With AFQMC on cohesion (with the RPA's size correction), we obtain for Si2B2O7 (space group C2) an E$_{coh}$ (AFQMC) of 6.53 eV atom⁻¹ and a relative correlation contribution to the cohesive energy of 28 %.
Calculations on AlO(OH) (space group P21) with r2SCAN+rVV10 yield a density of 2.84 g cm⁻³, an energy above the convex hull of competing phases of 224 meV/atom and an atomisation energy per atom of 5.27 eV atom⁻¹. Measurements on AlO(OH) (phase not stated) find a density of 3.01 g/cm³.
With HSE, we obtain for monoclinic RbInTe$_{3}$ (space group P2$_{1}$/c) a computed direct gap E$_{g}$^dir of 1.79 eV.
Calculations on monoclinic zinc pyroarsenate (space group C2/m) with HSE yield a computed energy band gap of 4.2 eV.